DFT results

CoSi (P2_13), freestanding 1.31-nm-thick (100)-oriented thin film, 24 atomic layers thick, both Co/Si surface layers 0.87 Å above the subsurface Co/Si layer as cut; RPBE on rescaled r2SCAN geometries (remark: this method missed its lab check on elements' work functions); work function 4.43 eV
BHF adsorbed on Mo(321); r2SCAN+rVV10//rev-vdW-DF2 (remark: the same calculation in rev-vdW-DF2 missed its lab check); formation energy (against BH3(g), HF(g) and H2(g)) -3.43 eV
gas-phase reaction Zn(OMe)2 + NH3 → Zn(NH2)(OMe) + MeOH; CCSD(T)//PBE0-D3(BJ) (remark: not checked against measurements; the saddle lies below the separated products; the reactants first form a complex; the barrier from the reactants' complex may be much higher); activation enthalpy at 298 K (one step, from separated reactants) -15.2 kJ/mol
gas-phase reaction WCl5 + SiH4 → WHCl4 + SiH3Cl; transition-state theory on CCSD(T)//PBE0-D3(BJ) (remark: not checked against measurements; spin-orbit coupling is treated only roughly); log10 of the rate per molecule in s⁻¹ under 100 Pa of the co-reactant (200 °C) -4.2; log10 of the rate per molecule in s⁻¹ under 100 Pa of the co-reactant (300 °C) -3.0; log10 of the rate per molecule in s⁻¹ under 100 Pa of the co-reactant (400 °C) -2.1
one tin atom on free-standing graphene with a single carbon vacancy whose 3 rim atoms are replaced by nitrogen; HSE06+rVV10 on r2SCAN+rVV10 geometries (remark: not checked against measurements); barrier to pass through the sheet from where it lands 5.52 eV
(-111)-oriented β-ZrF4 surface, reaction Zr(hfac)3* + F* → Zr vacancy + ZrF(hfac)3(g) at a top Zr atom (originally bonded to 6 F), 1.80 nm^2 surface supercell; rev-vdW-DF2//r2SCAN+rVV10 (remark: not checked against measurements; a state may be metastable); desorption energy of the etch product 1.55 eV
the transition state of the gas-phase reaction WCl5 + Si(OCH3)(OSiH3)3 → W(CH3O)Cl4 + SiCl(OSiH3)3, doublet path; second reactant: a molecular model of a methoxy group; surface modeled: silica; ωB97X-D3(BJ); W-Cl distance (breaking bond) 2.45 Å; W-Cl Mayer bond order (breaking bond) 0.60; Si-O distance (breaking bond) 1.87 Å; Si-O Mayer bond order (breaking bond) 0.62; W-O distance (forming bond) 2.02 Å; W-O Mayer bond order (forming bond) 0.62
CHCHCH(ads) → C2H2(ads) + CH(ads) on Ni(111); harmonic transition-state theory on RPBE//rev-vdW-DF2 (remark: the saddle has no imaginary mode on a rigid slab; the barrier may be too low, as DFT didn't follow the whole path); log10 of the forward rate constant in s⁻¹ (200 °C) 4.7; log10 of the forward rate constant in s⁻¹ (300 °C) 6.1; log10 of the forward rate constant in s⁻¹ (400 °C) 7.2; log10 of the backward rate constant in s⁻¹ (300 °C, per site at unit coverages) 3.6
wurtzite GaN (P63mc), interstitial W, net spin 1 μB at charge +3 and 2 μB at charge +2, in a metastable form at charge +3; DFT-HSE06 (remark: such energies were too low in their lab check); vertical emission energy if radiative (electron capture at charge +3) 1.20 eV; vertical photoionization energy (electron release from charge +2) 2.50 eV; vertical emission energy if radiative (hole capture at charge +2) 0.72 eV; vertical photoionization energy (hole release from charge +3) 2.01 eV
isolated slab with 16 metal-atom layers built from bulk ferroelectric Pca21 ZrO2 in the (110) orientation, bare slab, polar direction along c; r2SCAN+rVV10 (remark: not checked against measurements); mean cation Bader charge in cation layer 1 (counted from the surface, mean of both faces) 2.59 e; mean cation Bader charge in cation layer 2 (counted from the surface, mean of both faces) 2.67 e; mean cation Bader charge in cation layer 3 (counted from the surface, mean of both faces) 2.68 e; mean cation Bader charge in cation layer 4 (counted from the surface, mean of both faces) 2.68 e; mean cation Bader charge in cation layer 5 (counted from the surface, mean of both faces) 2.68 e; mean cation Bader charge in cation layer 6 (counted from the surface, mean of both faces) 2.68 e
tetragonal (P42/nmc) phase of ZrO2 doped with Be on 3.12% of cation sites, with 1.56% of the O sites vacant for charge compensation, in-plane lattice fixed to the polar phase's (111) plane at 0% biaxial strain, most stable orientation of this phase, one Zr31BeO63 special quasirandom structure; DFT-PBEsol (remark: the same calculation in r2SCAN+rVV10 missed its lab check); mean static permittivity (at fixed strain) 44.6; static permittivity normal to the film (at fixed strain, with its fourfold axis at about 55° to the film's normal) 39.3; lowest principal static permittivity (at fixed strain) 21.2; middle principal static permittivity (at fixed strain) 48.8; highest principal static permittivity (at fixed strain) 63.8
the gas-phase dissociative ionization e⁻ + TiF3(NMe2) → TiF2(NMe2)⁺ + F + 2 e⁻; ωB97M-V//ωB97X-D3(BJ) (remark: not checked against measurements); thermochemical threshold energy at 0 K 13.31 eV
reaction intermediate of AlCl3 + Al(C2H5)3 → Al(C2H5)Cl2 + Al(C2H5)2Cl (ligand exchange, gas phase), singlet state, after bond formation but before bond cleavage; ωB97X-D3(BJ); Al-Cl distance (bond that the reaction breaks) 2.25 Å; Al-Cl Mayer bond order (bond that the reaction breaks) 0.70; Al-C distance (bond that the reaction breaks) 2.22 Å; Al-C Mayer bond order (bond that the reaction breaks) 0.50; Al-C distance (bond that the reaction forms) 2.05 Å; Al-C Mayer bond order (bond that the reaction forms) 0.74
CC(O)C(O)O(ads) → CCO(ads) + CO2(ads) on Cu(111); rev-vdW-DF2 (remark: not checked against measurements); reaction energy (each species adsorbed separately) -1.55 eV
interstitial Cu at the Σ5 (210)[001] symmetric tilt grain boundary in diamond-cubic Si, most stable interstitial site, charge 0, one solute atom per 0.99 nm²; DFT-r2SCAN (remark: not checked against measurements); segregation energy from an interstitial site in bulk Si (negative if bound) -0.43 eV
γ-TiCu (P4/nmm); DFT-r2SCAN (remark: not checked against measurements); Fermi surface area summed over both spins 27.2 Å⁻²; mean Fermi velocity 4.27 ×10⁵ m/s; density of states at the Fermi level 0.591 states/(eV atom)
InMe3 adsorbed on bare α-quartz SiO2(0001), closed by siloxane bridges, coverage 0.70 per nm², intact; HSE06-D3//r2SCAN+rVV10 (remark: not checked against measurements); adsorption energy (negative if bound) -0.63 eV
low-density amorphous structure of InGaZnO4 at 4.75 grams per cubic centimetre, O atom (bonded to 2 Ga and 1 Zn; 2.75 Å from the defect) at an O vacancy holding two H (charge +2; as one H on metal and a hydroxyl; the missing O was bonded to 1 Ga and 2 Zn; nearest metals Ga at 1.8 Å, Zn at 2.5 Å, Zn at 2.8 Å, In at 3.1 Å and Ga at 3.7 Å); LAK on r2SCAN geometries (remark: such values missed their lab check; a learned potential made the glass); quadrupole coupling C_Q of ¹⁷O 5.16 MHz
zinc-blende SiC, Ir substitutional on Si (IrSi), +1 charge state, excluding phonon scattering by free carriers; PBEsol (partly with r2SCAN force constants) + T-matrix and Boltzmann transport (remark: the same calculation in r2SCAN missed its lab check on dopants that give free carriers; the defect's scattering is probably a little low; rough, as it's largely extrapolated to long waves; from a small supercell, whose images affect the defect strongly); lattice thermal conductivity at 300 K (1e21 defects/cm³) 42.7 W/(m K)
gaseous Ta(NtBu)(NMe2)3⁻, doublet, anion of: (tert-butylimido)tris(dimethylamido)tantalum; ωB97X-D3(BJ) (remark: the ion is at best metastable); lowest Hirshfeld spin population on one dimethylamido ligand 0.04; highest Hirshfeld spin population on one dimethylamido ligand 0.10
CoAl (Pm-3m), freestanding 0.8-nm-thick (110)-oriented thin film, 4-atomic-layer slab, ordered N adsorption on the top side at a coverage of 8.9 × 10¹⁴ atoms/cm², conduction along [1-10] at 300 K; RPBE on rescaled PBEsol geometries (remark: not checked against measurements); ballistic conductance per width (Fermi level shifted by -0.2 eV) 4.83 G₀/nm; ballistic conductance per width (Fermi level shifted by -0.1 eV) 3.50 G₀/nm; ballistic conductance per width (Fermi level shifted by +0.1 eV) 4.91 G₀/nm; ballistic conductance per width (Fermi level shifted by +0.2 eV) 4.83 G₀/nm
bare Cu2O(111), ordered monolayer of the carboxylic acid C13H10O2 (R-COOH → RCOO* + H*, R = biphenyl-4-yl, H* on a surface anion), 3.23 molecules per nm², 1 per cell; BEEF-vdW on rev-vdW-DF2 geometries (remark: this kind of calculation missed its lab check; such changes were mostly too negative; a non-stoichiometric surface may be more stable; protons moved, so the layer isn't quite the equation's product; includes a rearrangement of the surface); change in work function on coating (the step in the vacuum level, with no band bending) -1.50 eV
MoSi2 (I4/mmm), freestanding 0.45-nm-thick (110)-oriented thin film, [1-10] transport, 2 ML slab, 300 K; DFT-r2SCAN (remark: not checked against measurements); ballistic conductance per width (Fermi level shifted by -0.2 eV) 4.55 G₀/nm; ballistic conductance per width (Fermi level shifted by -0.1 eV) 4.31 G₀/nm; ballistic conductance per width (Fermi level shifted by +0.1 eV) 3.75 G₀/nm; ballistic conductance per width (Fermi level shifted by +0.2 eV) 3.48 G₀/nm
PtSi (Pnma), isolated [001] nanowire with a diameter of 0.76 nm, made, 18 atoms per unit cell, composition Pt9Si9, T = 300 K, transport along the wire axis, projected onto atomic spheres; DFT-r2SCAN (remark: partly reconstructed from the ideal cut; gapped, so only thermal carriers conduct and the value is very unsure); share of the ballistic conductance (on the undercoordinated atoms) 91.0 %